First-principles data

The (100) surface of Cd4ZnS5 in Imm2 (8.1 Å film) was studied in r2SCAN meta-GGA, where its calculated band-gap energy equals 2.2 eV.